r²SCAN gives a neutral Al vacancy (site 1 of 3) in Sr2Pt3PdAl4 in P-4m2 (30-atom cell) a mean outward shift of the defect site's first shell of neighbours of 0.085 Å and a largest shift of a host atom of 0.109 Å.